Calculated properties

TiNbRu4Al2 (P4/mmm), neutral vacancy on the Nb sublattice, 32-site supercell, all Δμ = 0 relative to the elemental phases
functional: MACE-MPA-0 (machine-learned potential)
E_form: 4.4 eV

Hf4Ti2SiGeO16 (P-4m2), neutral Ti-on-Hf antisite (site 1 of 3), 24-atom cell, from the pure elements
functional: r2SCAN meta-GGA
E_form: 3.2 eV